Relaxed structures from a DFT study of a C vacancy near the interface of SiO2 on the polar faces of 4H-SiC (model 3)

They can include metastable forms and reference structures, such as a clean host or a free molecule. Learned potentials proposed many of the starting structures, and made any amorphous part.

A periodic cell (C181H16O124Si238, charge -1, net moment 1 μB), relaxed in HSE06:
559
Lattice="10.6704 11.089 0 -11.524 11.089 0 -0.2774 0.1456 26.3739" pbc="T T T"
C 4.119 4.499 0.599
C 3.273 7.493 0.6
C 3.686 15.58 0.623
C 2.849 18.565 0.597
C -0.969 3.018 0.739
C -5.589 9.637 0.692
C 5.503 9.658 0.685
C -3.495 11.873 0.685
C 7.605 11.886 0.673
C -6.497 12.614 0.704
C 4.598 12.62 0.718
C -1.395 14.1 0.739
C -4.387 14.855 0.672
C 6.699 14.853 0.699
C 0.034 0.056 0.75
C 1.954 2.185 0.75
C 1.153 5.224 0.752
C -1.803 5.971 0.799
C -4.788 6.706 0.78
C 6.312 6.717 0.759
C 0.332 8.175 0.802
C -2.586 8.979 0.821
C 8.512 8.975 0.817
C -8.687 10.412 0.834
C 2.406 10.416 0.838
C -0.393 11.144 0.758
C 1.527 13.274 0.762
C 0.725 16.309 0.757
C -2.228 17.058 0.793
C -0.093 19.262 0.798
Si -7.812 13.843 1.237
Si -1.326 1.27 1.283
Si 0.725 3.501 1.347
Si -2.252 4.246 1.334
Si 2.865 5.744 1.269
Si -6.088 7.936 1.319
Si 5.012 7.949 1.303
Si -6.911 10.883 1.287
Si 4.181 10.891 1.295
Si -1.756 12.353 1.287
Si -4.789 13.118 1.313
Si 6.307 13.118 1.326
Si 3.283 13.84 1.258
Si -2.675 15.333 1.324
Si -5.676 16.074 1.298
Si 5.414 16.07 1.323
Si 2.435 16.827 1.281
Si -0.106 6.458 1.378
Si -3.071 7.205 1.361
Si 2.026 8.664 1.384
Si -0.87 9.446 1.418
Si -3.923 10.179 1.38
Si 7.177 10.187 1.364
Si 0.297 14.587 1.351
Si -0.533 17.546 1.374
Si -3.495 18.294 1.354
Si 1.603 19.747 1.377
Si -1.296 20.536 1.412
Si -9.9 11.635 1.625
Si 1.194 11.636 1.631
C 0.748 3.501 3.235
C -2.241 4.24 3.225
C 2.886 5.733 3.176
C -3.079 7.217 3.242
C -6.088 7.94 3.211
C 5.012 7.946 3.195
C -3.93 10.16 3.248
C 7.17 10.166 3.235
C -6.928 10.886 3.199
C 4.167 10.892 3.203
C -1.795 12.364 3.207
C 9.305 12.369 3.204
C -4.796 13.111 3.199
C 6.302 13.112 3.209
C -7.802 13.851 3.162
C 3.295 13.852 3.178
C 0.32 14.588 3.238
C -2.669 15.326 3.215
C -5.664 16.07 3.186
C 5.431 16.069 3.209
C 2.458 16.82 3.188
C -3.506 18.305 3.232
C -0.097 6.46 3.258
C 2.039 8.67 3.265
C -0.921 9.426 3.291
C -0.524 17.55 3.254
C 1.615 19.756 3.263
C -1.345 20.518 3.285
C -9.91 11.634 3.413
C 1.187 11.635 3.418
Si 2.46 4.003 3.829
Si -3.52 5.476 3.849
Si 4.586 6.218 3.825
Si 6.726 8.436 3.844
Si -3.085 13.599 3.839
Si 8.015 13.601 3.845
Si -6.087 14.346 3.815
Si 5.01 14.345 3.831
Si 2.031 15.092 3.838
Si -3.946 16.565 3.833
Si 4.157 17.304 3.844
Si 0.314 1.797 3.913
Si -0.529 4.738 3.87
Si 1.612 6.946 3.873
Si -1.369 7.696 3.891
Si -4.373 8.431 3.86
Si -7.353 9.169 3.868
Si 3.744 9.172 3.862
Si -2.218 10.652 3.881
Si 8.882 10.657 3.874
Si -5.223 11.387 3.85
Si 5.876 11.388 3.85
Si -8.178 12.137 3.885
Si 2.916 12.139 3.894
Si -0.117 12.884 3.914
Si -0.959 15.827 3.864
Si 1.184 18.035 3.876
Si -1.796 18.788 3.88
Si 0.343 20.977 3.948
Si 0.766 9.889 3.95
C 2.467 4.002 5.727
C -3.514 5.476 5.742
C 4.593 6.22 5.715
C -4.37 8.426 5.75
C 6.729 8.433 5.73
C 3.743 9.178 5.75
C -5.22 11.382 5.741
C 5.878 11.386 5.739
C -3.085 13.601 5.734
C 8.016 13.605 5.74
C -6.079 14.345 5.71
C 5.019 14.347 5.725
C 2.037 15.092 5.737
C -3.94 16.566 5.722
C 4.164 17.306 5.737
C 0.327 1.793 5.79
C -0.518 4.742 5.762
C 1.616 6.954 5.759
C -1.37 7.695 5.778
C -7.353 9.173 5.76
C 0.761 9.906 5.816
C -2.226 10.647 5.769
C 8.876 10.653 5.763
C -8.191 12.131 5.766
C 2.904 12.138 5.774
C -0.105 12.879 5.789
C -0.949 15.831 5.753
C 1.189 18.042 5.765
C -1.799 18.788 5.766
C 0.34 20.992 5.819
Si -4.799 13.111 6.349
Si -5.651 16.075 6.335
Si 0.768 3.519 6.396
Si -2.224 4.245 6.369
Si 2.894 5.723 6.369
Si -0.083 6.465 6.402
Si -3.081 7.199 6.379
Si -6.078 7.936 6.379
Si 5.022 7.94 6.357
Si 2.042 8.675 6.404
Si -0.949 9.416 6.421
Si -3.938 10.148 6.377
Si 7.163 10.152 6.366
Si -6.922 10.894 6.387
Si 4.175 10.897 6.382
Si -9.907 11.645 6.409
Si 1.186 11.645 6.409
Si -1.809 12.374 6.388
Si 9.294 12.379 6.39
Si 6.303 13.114 6.353
Si -7.779 13.859 6.362
Si 3.318 13.865 6.373
Si 0.333 14.605 6.388
Si -2.658 15.333 6.354
Si 5.445 16.073 6.358
Si 2.464 16.811 6.38
Si -0.519 17.556 6.388
Si -3.512 18.291 6.36
Si 1.619 19.76 6.414
Si -1.375 20.507 6.412
C -2.21 4.25 8.248
C 2.9 5.728 8.248
C 5.023 7.941 8.232
C 7.167 10.146 8.245
C -4.801 13.106 8.228
C 6.302 13.112 8.231
C -7.787 13.852 8.232
C 3.311 13.865 8.25
C -2.647 15.337 8.229
C -5.648 16.075 8.208
C 5.446 16.075 8.24
C -3.504 18.293 8.237
C -1.369 1.287 8.262
C 0.779 3.521 8.285
C -0.069 6.473 8.291
C -3.069 7.201 8.259
C -6.079 7.932 8.264
C -9.055 8.675 8.3
C 2.036 8.684 8.279
C -0.945 9.42 8.307
C -3.935 10.139 8.261
C -6.93 10.89 8.266
C 4.166 10.897 8.257
C -9.911 11.645 8.301
C 1.182 11.647 8.298
C -1.805 12.369 8.259
C 0.339 14.604 8.273
C 2.462 16.814 8.267
C -0.511 17.565 8.273
C -1.372 20.511 8.297
Si -3.926 3.756 8.842
Si 6.31 6.712 8.849
Si -4.363 14.842 8.826
Si -0.101 0.059 8.933
Si 2.051 2.285 8.93
Si -0.93 3.01 8.892
Si 4.17 4.479 8.855
Si 1.216 5.244 8.941
Si -1.774 5.98 8.898
Si -4.776 6.712 8.874
Si 3.317 7.454 8.889
Si -2.645 8.915 8.927
Si -5.648 9.658 8.89
Si 5.453 9.664 8.868
Si -8.634 10.403 8.922
Si 2.462 10.402 8.917
Si -0.53 11.148 8.935
Si -3.513 11.871 8.864
Si 7.591 11.875 8.859
Si -6.519 12.627 8.875
Si 4.583 12.629 8.869
Si 1.618 13.374 8.921
Si -1.375 14.093 8.874
Si 3.734 15.58 8.89
Si 0.758 16.33 8.912
Si -2.221 17.068 8.872
Si 2.887 18.527 8.924
Si -0.093 19.285 8.943
Si -3.077 20.005 8.911
Si 0.343 8.196 8.954
C -3.917 3.76 10.703
C -4.762 6.716 10.748
C 5.452 9.669 10.741
C -3.521 11.857 10.732
C 7.585 11.865 10.725
C 4.572 12.633 10.747
C -1.374 14.083 10.749
C -4.353 14.839 10.684
C -7.343 15.545 10.707
C -5.212 17.803 10.718
C -0.111 0.064 10.837
C -0.918 3.003 10.771
C -1.74 5.985 10.78
C 3.315 7.478 10.755
C -2.633 8.905 10.836
C -5.653 9.65 10.773
C -8.641 10.405 10.815
C 2.456 10.41 10.808
C -0.539 11.158 10.841
C -6.534 12.622 10.758
C -9.47 13.375 10.839
C 1.622 13.384 10.825
C 3.726 15.582 10.78
C 0.751 16.334 10.807
C -2.206 17.072 10.75
C 2.879 18.521 10.829
C -3.069 19.993 10.816
C 1.25 5.252 10.857
C 0.35 8.212 10.87
C -0.088 19.298 10.858
Si -2.191 4.252 11.323
Si -5.211 4.987 11.304
Si -4.806 13.112 11.278
Si 6.302 13.114 11.276
Si -2.648 15.337 11.301
Si -5.653 16.064 11.285
Si -3.048 7.155 11.441
Si -6.064 7.917 11.389
Si 5.018 7.939 11.35
Si -3.939 10.138 11.387
Si 7.155 10.142 11.37
Si -6.927 10.895 11.4
Si 4.174 10.899 11.378
Si -9.918 11.648 11.447
Si 1.183 11.653 11.437
Si -1.86 12.385 11.427
Si 9.247 12.388 11.424
Si 0.31 14.609 11.407
Si -3.513 18.244 11.411
Si 0.78 3.531 11.458
Si 3.029 5.742 11.46
Si -0.027 6.476 11.496
Si -9.045 8.694 11.487
Si 2.062 8.692 11.502
Si -0.937 9.437 11.516
Si -7.764 13.88 11.485
Si 3.338 13.872 11.467
Si 2.447 16.793 11.471
Si -0.518 17.568 11.455
Si -1.38 20.524 11.503
C -2.168 4.261 13.145
C -5.233 4.993 13.117
C -4.827 13.09 13.084
C 6.29 13.09 13.083
C -2.654 15.362 13.119
C -5.766 16.087 13.089
C 4.965 7.883 13.202
C 7.118 10.096 13.238
C 0.723 3.512 13.347
C -6.059 7.879 13.26
C -3.959 10.112 13.258
C -6.916 10.885 13.289
C 4.185 10.902 13.255
C -9.934 11.666 13.33
C 1.174 11.696 13.315
C 9.168 12.382 13.337
C 0.266 14.622 13.284
C -3.529 18.19 13.321
C 0.019 6.477 13.408
C -3.039 7.106 13.364
C -9.017 8.715 13.417
C 2.075 8.74 13.443
C -1.926 12.401 13.35
C 3.366 13.882 13.445
C 2.434 16.77 13.426
C -0.505 17.582 13.372
C -0.938 9.467 13.469
C -7.751 13.872 13.482
C -1.387 20.54 13.456
Si 4.259 6.121 13.661
Si -2.812 2.656 13.847
Si -4.339 8.348 13.835
Si 6.68 8.316 13.789
Si -5.205 11.43 13.77
Si 5.891 11.42 13.752
Si -0.198 12.897 13.831
Si -3.271 13.764 13.847
Si -4.078 16.369 13.837
Si 0.22 1.782 13.855
Si -0.553 4.768 13.916
Si -3.547 5.267 13.874
Si 3.843 9.172 13.927
Si -8.189 12.113 13.939
Si 2.93 12.122 13.909
Si -5.912 14.41 13.868
Si 5.225 14.395 13.877
Si -1.043 15.86 13.874
Si 4.207 17.228 13.854
Si -1.33 7.68 14.014
Si -7.24 9.158 13.957
Si -10.307 9.973 14.049
Si 8.755 10.647 13.977
Si -2.318 10.663 13.986
Si 1.952 15.012 14.027
Si 1.212 18.085 14.025
Si -1.847 18.767 13.987
Si 0.806 10.004 14.059
Si 1.771 6.982 14.204
Si 2.361 3.905 14.255
C -3.933 3.73 15.092
C -4.402 14.838 15.073
O 4.638 5.898 15.309
O 6.691 8.216 15.411
O -5.065 11.646 15.386
O 6.01 11.628 15.37
O -0.343 12.974 15.444
O -0.016 1.784 15.461
H -1.381 7.663 15.494
O -4.385 8.237 15.459
O 2.99 11.934 15.533
O -1.329 15.931 15.508
O 4.416 17.017 15.467
H -1.872 18.738 15.468
O -0.855 4.838 15.551
O -6.864 9.127 15.588
O 4.224 9.146 15.556
O 8.437 10.65 15.612
O -2.634 10.663 15.621
O -8.177 11.911 15.566
O -10.108 10.167 15.699
O 0.982 10.284 15.703
O 1.614 14.742 15.661
O 1.338 18.28 15.665
O 1.988 3.414 15.83
O 1.577 7.35 15.83
H -3.929 3.719 16.176
H -4.406 14.849 16.157
Si 5.534 8.693 16.43
Si -3.978 11.086 16.44
Si 7.085 11.056 16.428
Si -5.541 8.729 16.477
Si 0.579 13.756 16.504
Si 0.872 2.499 16.596
Si -9.185 11.185 16.599
Si 1.952 11.272 16.581
Si 4.623 5.992 16.908
Si -0.595 4.837 17.143
Si -1.024 15.985 17.089
Si 4.275 17.126 17.06
O 6.285 9.888 17.239
Si 1.427 17.849 17.22
Si 1.801 6.748 17.307
O -4.792 9.934 17.262
O 1.277 12.563 17.323
O 5.196 7.443 17.389
O -10.001 12.353 17.394
O -0.139 3.333 17.548
O 3.128 5.872 17.455
O -5.877 7.517 17.492
O 7.443 12.236 17.454
O -3.581 12.252 17.464
O -0.432 14.535 17.499
O 0.147 16.973 17.494
O 2.742 16.971 17.485
O 0.611 5.752 17.621
O -6.101 15.878 17.636
O -8.38 10.495 17.807
O 2.671 10.531 17.813
O 5.064 15.934 17.791
O -1.784 5.491 18.042
O -2.21 16.595 18.016
O 1.391 18.934 18.422
O 1.814 7.789 18.544
Si 7.146 12.714 18.941
Si -3.927 12.766 18.931
O -4.53 14.26 18.904
O 6.593 14.232 18.993
Si -5.847 15.184 19.067
Si 5.293 15.173 19.194
Si -8.53 10.531 19.416
Si 2.555 10.528 19.424
Si -1.911 17.369 19.435
O -1.019 18.739 19.437
Si -1.495 6.276 19.455
O -0.62 7.657 19.46
O -7.08 14.256 19.565
O 4.032 14.258 19.633
O 6.065 11.75 19.68
O -4.985 11.778 19.672
Si 0.482 19.302 19.722
Si 0.872 8.224 19.785
O -9.945 9.823 19.843
O 8.541 12.625 19.758
O -2.55 12.758 19.785
O -7.276 9.631 19.927
O 3.811 9.617 19.915
O 1.135 9.834 19.861
O -2.951 6.706 19.983
O -8.48 12.034 20.039
O -3.359 17.79 19.998
O 2.623 12.024 20.064
O -5.572 16.327 20.175
O -5.107 5.204 20.326
O -1.126 16.265 20.343
O -0.736 5.197 20.412
O -5.248 7.863 20.511
O 5.85 7.856 20.534
Si -7.691 13.284 20.715
Si -4.781 17.614 20.732
Si -4.341 6.554 20.77
Si 3.405 13.265 20.759
Si -6.329 8.946 21.038
Si 4.747 8.929 21.039
O 0.937 18.709 21.174
O 1.278 7.667 21.261
Si -5.254 11.705 21.277
Si 5.828 11.679 21.29
Si 8.62 12.709 21.36
Si -2.495 12.816 21.391
O -6.515 12.643 21.629
O -5.513 10.173 21.733
O 5.556 10.153 21.748
O 4.584 12.629 21.671
O -8.596 14.174 21.711
O -1.633 3.101 21.782
Si -0.759 4.446 21.837
O 2.483 14.14 21.752
O -2.121 14.305 21.847
Si -1.174 15.607 21.813
O 9.668 11.66 21.986
O -1.426 11.784 22.014
O 7.161 12.303 21.964
O -3.944 12.355 21.974
O 2.755 5.73 22.102
O -7.29 8.147 22.053
O 3.77 8.15 22.051
O 2.378 16.79 22.096
O -3.985 6.389 22.343
Si 2.43 7.302 22.334
O -4.459 17.336 22.305
Si 2.048 18.366 22.302
O 0.694 4.134 22.441
O 0.264 15.255 22.429
Si 2.295 4.266 22.608
Si 1.865 15.348 22.621
O -1.879 16.696 22.757
O -1.517 5.407 22.866
O 8.812 9.55 23.277
O -2.367 9.684 23.282
Si -2.875 6.002 23.438
Si 9.503 11.005 23.444
Si -3.31 17.021 23.387
Si -1.611 11.104 23.46
O 2.003 7.618 23.899
O 1.611 18.666 23.871
O -11.225 11.052 24.119
O -0.141 11.069 24.126
O 2.729 4.19 24.185
O -2.37 7.305 24.231
O 2.261 15.275 24.206
O -3.015 18.297 24.309
Si -3.013 8.744 24.428
O 8.56 11.83 24.449
O -3.703 15.878 24.433
Si -3.479 19.805 24.43
O 6.439 8.721 24.506
O -2.509 11.967 24.481
O -3.478 5.046 24.563
O -4.613 8.577 24.561
O -6.228 15.284 24.605
O -7.107 9.068 24.701
O 3.947 9.136 24.706
O -5.109 11.047 24.678
O 5.888 11.193 24.704
O -4.502 13.465 24.692
O 6.842 13.584 24.671
O 4.808 15.109 24.653
O 4.063 6.426 24.767
O 3.664 17.454 24.775
Si 3.916 4.841 25.104
Si -7.909 7.697 25.062
Si 3.164 7.753 25.073
Si 3.474 15.874 25.126
Si -5.689 9.632 25.217
Si 5.36 9.733 25.204
Si -3.949 12.065 25.211
Si 7.158 12.106 25.195
Si -4.77 14.948 25.191
Si 6.31 14.977 25.227
Si -10.704 11.491 25.573
Si 0.389 11.495 25.581
O 1.36 1.972 25.725
O 0.938 13.061 25.735
O -2.536 9.412 25.811
O 8.572 9.359 25.805
O -9.355 10.56 25.8
O 1.735 10.56 25.805
H -1.214 3.189 26.016
H 0.817 5.363 26.028
H 6.055 6.87 26.038
H -6.764 12.74 25.981
H 4.325 12.752 25.994
H -1.634 14.267 26.016
H 0.398 16.445 26.033
H -2.05 6.136 26.084
H -5.045 6.848 26.061
H 0.054 8.331 26.079
H -2.477 17.221 26.077
H -0.371 19.42 26.076
